First-principles data

## MgAl3Te4I (R3m, no. 160), carriers: electrons
a calculation of masses (PBEsol's bands fitted to HSE06's, with spin-orbit coupling) results
smallest principal electron effective mass (HSE06): 0.28 m₀
effective mass m* of electrons along the axis of largest mass from the HSE06 hybrid functional: 4.25 m₀
electron density-of-states effective mass (HSE06): 1.95 m₀
assured electron density-of-states effective mass (HSE06): 1.95 m₀
n-type Fermi surface complexity factor N_v*K* from HSE06: 10.4
assured electron complexity factor (HSE06): 10.4

## ZrNSe (P-3m1, no. 164)
r²SCAN results
D_calc: 5.91 g/cm^3
cohesive energy: 5.72 eV atom⁻¹
density of states at the Fermi energy: 0.195 per eV per atom

## Li2Ti2O5 (Ccc2)
r²SCAN results
κ_L (avg., isotopically pure, 300 K, r2SCAN-BTE): 5.44 W m-1 K-1
r2SCAN BTE 4ph share of heat-carrying phonon scattering at T = 300 K: 19 %

## beta-indium(III) selenide
r2SCAN+rVV10 with independent particles and r2SCAN+rVV10's gap, where absorption reaches 1 per μm results
remark: by direct transitions alone, 0.62 eV above the indirect gap
photon energy at which the absorption coefficient reaches 1 μm⁻¹: 0.89 eV

## antiperovskite La3InN
PBEsol with the coupling to phonons results
electronic heat capacity coefficient γ_el: 8.19 mJ/(mol K²)

## Ba4(O2)Br6 (P63mc, no. 186)
r2SCAN+rVV10 results
Debye average elastic wave velocity (v_m): 1.67 km s⁻¹
maximum sound velocity over all directions: 3.31 km s⁻¹
minimum acoustic velocity v_min over all propagation directions: 1.33 km s⁻¹
longitudinal acoustic impedance of the polycrystalline aggregate: 14.3 MRayl
Cahill–Watson–Pohl κ_L,min at T = 300 K: 0.33 W m-1 K-1

## Ba4CdSn6 (P-6m2)
r2SCAN+rVV10 results
net spin moment: 0.00 Bohr magnetons per atom

## Li2AgBr2Cl (P-3m1, no. 164)
r²SCAN results
heat of formation: -1.40 eV atom⁻¹

## zinc orthotellurate (R3, no. 146)
DD-r2SCANH with spin-orbit coupling results
E_g^dir − E_g (DD-r2SCANH): 0.03 eV

## Na3SbSeS3 (R3m, no. 160)
r²SCAN results
D_calc: 3.16 g/cm^3
energy above the convex hull of competing phases: 3 meV/atom
cohesive energy: 3.07 eV atom⁻¹

## Zr2Ta5In (P4/mmm, no. 123)
GGA-PBEsol results
volume per atom: 19.2 Å³ per atom

## CuAlSi2As4 (I-4, no. 82)
r2SCAN, averaged at 300 K results
⟨m_h*⟩: 0.41 m₀